Computed values

compound  case  theory  remark  harmonic free energy of adsorption at 10 Pa and 200 °C [eV]  harmonic free energy of adsorption at 10 Pa and 300 °C [eV]  harmonic free energy of adsorption at 10 Pa and 400 °C [eV]
chd ligand (1,3-cyclohexadiene) bound to the Ir(111) surface  chd: 1,3-cyclohexadiene  rev-vdW-DF2  this method missed its lab check on binding energies  -1.11  -0.81  -0.52
aluminum amidinate Al(iPr-amd)I2 on the CoAl (110) surface terminated by aluminum and cobalt  iPr-amd: N,N'-diisopropylacetamidinate  optB88-vdW//rev-vdW-DF2  the same calculation in rev-vdW-DF2 missed its lab check on binding energies; an adsorbate has partly split  -1.97  -1.66  -1.36
C2H2 adsorbed on N/Ti-terminated TiN(100)  -  rev-vdW-DF2  this method missed its lab check on binding energies  0.54  0.79  1.04
C2H6 adsorbed on the Al-terminated RuAl(100) surface  -  r2SCAN+rVV10//rev-vdW-DF2  the same calculation in rev-vdW-DF2 missed its lab check on binding energies  0.71  0.89  1.07
SiH3I on the Si-terminated PtSi(011) surface (axes b < a < c)  -  rev-vdW-DF2  this method missed its lab check on binding energies  0.67  0.90  1.12
RhF6 on the mixed aluminum/rhodium-terminated RhAl (110) surface  -  RPBE//rev-vdW-DF2  the same calculation in rev-vdW-DF2 missed its lab check on binding energies; some starts fell apart, so it may be short-lived  -3.18  -2.95  -2.73
HCl adsorbate on γ-phase TiAl(110) with Al termination  -  r2SCAN+rVV10//rev-vdW-DF2  the same calculation in rev-vdW-DF2 missed its lab check on binding energies; the slab's lower magnetic state isn't used  0.70  0.90  1.09
AlF3 adsorbed on the Al-terminated Al3Ta(110) surface  -  optB88-vdW//rev-vdW-DF2  the same calculation in rev-vdW-DF2 missed its lab check on binding energies  -1.14  -0.88  -0.63
CH3CH2CH2CH3 adsorbed on the Al-terminated Al3Ti(110) surface  -  rev-vdW-DF2  this method missed its lab check on binding energies  0.76  0.99  1.20
cyclopentadiene adsorbed on Pt(111)  -  rev-vdW-DF2  this method missed its lab check on binding energies  -0.92  -0.63  -0.34
SiBr2Cl2* on Si-terminated t-MoSi2(112)  -  r2SCAN+rVV10//rev-vdW-DF2  the same calculation in rev-vdW-DF2 missed its lab check on binding energies  0.79  1.05  1.30
PH3 on the Si-terminated IrSi(011) surface (axes b < a < c)  -  rev-vdW-DF2  this method missed its lab check on binding energies  0.02  0.26  0.51
CH3C(O)NCH2 adsorbed on Ru(10-15)  -  rev-vdW-DF2  this method missed its lab check on binding energies  -1.81  -1.53  -1.24
SiCl3OC(CH3)(CHC(CH3)(O)) adsorbed on Ru/Si-terminated CsCl-type RuSi(110)  -  optB88-vdW//rev-vdW-DF2  the same calculation in rev-vdW-DF2 missed its lab check on binding energies; a lower, chelated state may have been missed  0.21  0.53  0.85
SiH3I adsorbed on C49 TiSi2(021) with Si termination (a < c < b setting)  -  rev-vdW-DF2  this method missed its lab check on binding energies; some starts fell apart, so it may be short-lived  0.82  1.07  1.31
CH3CH(CH3)CH3 adsorbed on Si-terminated tetragonal WSi2(112)  -  r2SCAN+rVV10//rev-vdW-DF2  the same calculation in rev-vdW-DF2 missed its lab check on binding energies  0.70  0.92  1.13
adsorbed CFCOH on Rh(211)  -  rev-vdW-DF2  this method missed its lab check on binding energies  -3.26  -2.97  -2.67
MoO2Br adsorbed on Si-terminated Mo3Si(110)  -  rev-vdW-DF2  this method missed its lab check on binding energies  -2.90  -2.60  -2.30
CH(CH2CH3)CH2CH2CH2CH2 ring adsorbed on Mo(110)  -  optB88-vdW//rev-vdW-DF2  the same calculation in rev-vdW-DF2 missed its lab check on binding energies  0.33  0.59  0.84
Al(CH3CH(CH2)CH3)3 adsorbed on Al/Sc-terminated Al3Sc(111)  -  optB88-vdW//rev-vdW-DF2  the same calculation in rev-vdW-DF2 missed its lab check on binding energies  -0.22  0.08  0.38
AlH2I adsorbed on Al/Ir-terminated IrAl(110)  -  RPBE//rev-vdW-DF2  the same calculation in rev-vdW-DF2 missed its lab check on binding energies; a bond is so stretched that an adsorbate may be little more than its pieces  -1.81  -1.55  -1.30
AlCpI2 adsorbed on Al/Ni-terminated NiAl(110)  -  optB88-vdW//rev-vdW-DF2  the same calculation in rev-vdW-DF2 missed its lab check on binding energies; some starts fell apart, so it may be short-lived  -0.66  -0.39  -0.12
CH3CHCH2 adsorbed on the Si-terminated NiSi2(111) surface  -  r2SCAN+rVV10//rev-vdW-DF2  the same calculation in rev-vdW-DF2 missed its lab check on binding energies  0.13  0.40  0.68
TaBr5 adsorbed on Si-terminated TaSi2(10-12)  -  rev-vdW-DF2  this method missed its lab check on binding energies; some starts fell apart, so it may be short-lived  -0.71  -0.43  -0.14
CH3NCH2 on the mixed nickel/silicon-terminated NiSi (111) surface  -  rev-vdW-DF2  this method missed its lab check on binding energies  -1.02  -0.73  -0.45
AlH2(N(CH3)2) on W(110)  -  optB88-vdW//rev-vdW-DF2  the same calculation in rev-vdW-DF2 missed its lab check on binding energies  -1.88  -1.59  -1.30
CH3I on the mixed cobalt/silicon-terminated CoSi2 (110) surface  -  r2SCAN+rVV10//rev-vdW-DF2  the same calculation in rev-vdW-DF2 missed its lab check on binding energies  0.24  0.46  0.68
MoOBr2 adsorbed on the Si-terminated Mo5Si3(110) surface  -  rev-vdW-DF2  this method missed its lab check on binding energies  -2.77  -2.45  -2.13
HN(CH3)2 adsorbed on Co/Si-terminated CoSi(100)  -  r2SCAN+rVV10//rev-vdW-DF2  the same calculation in rev-vdW-DF2 missed its lab check on binding energies; the slab's lower magnetic state isn't used  -0.32  -0.06  0.19
adsorbed [Cu(acac)2] on the (111) surface of copper  acac: acetylacetonate  rev-vdW-DF2  this method missed its lab check on binding energies  -0.19  0.09  0.37
SiH3N(CH3)2 adsorbed on Si-terminated NbSi2(10-12)  -  r2SCAN+rVV10//rev-vdW-DF2  the same calculation in rev-vdW-DF2 missed its lab check on binding energies; some starts fell apart, so it may be short-lived  -0.38  -0.08  0.22
adsorbed HN(CH3)2 on Co(0001)  -  rev-vdW-DF2  this method missed its lab check on binding energies  0.19  0.44  0.69